We ran PBEsol on Ac1 N5 Ni2 Th2 (space group Immm) and found that its total magnetic moment per atom is 0.00 μ_B/atom.